First-principles data

AlAs in F-43m, #216, primary knock-on arsenic atom, primary knock-on atom with 4 bonds to Al, initial velocity along [0.75 0.4 1], 54° from head-on with a bonded neighbor, aimed 1.4 Å wide of the As atom 3.8 Å ahead, 144-atom system at 0 K by r²SCAN molecular dynamics → greatest kinetic energy of any other atom (after a recoil of 6.91 eV) 2.2 eV, greatest kinetic energy of any other atom (after a recoil of 8.29 eV) 2.2 eV, greatest kinetic energy of any other atom (after a recoil of 9.95 eV) 2.3 eV, greatest kinetic energy of any other atom (after a recoil of 11.9 eV) 1.1 eV, greatest kinetic energy of any other atom (after a recoil of 14.3 eV) 2.4 eV, greatest kinetic energy of any other atom (after a recoil of 15.7 eV) 2.0 eV
ordered In<sub>0.5</sub>Ga<sub>0.5</sub>As, primary knock-on gallium atom, CuAu-ordered zinc-blende lattice, recoiling atom coordinated by 4 As, 144-atom supercell at 0 K, launched along [0.32 -1 -0.62] (23° from the nearest bonded neighbour), 1.0 Å impact parameter on the As atom 2.3 Å ahead by r²SCAN molecular dynamics → greatest kinetic energy of any other atom (after a recoil of 20.6 eV) 9.4 eV, greatest kinetic energy of any other atom (after a recoil of 22.6 eV) 10.2 eV, greatest kinetic energy of any other atom (after a recoil of 24.8 eV) 11.0 eV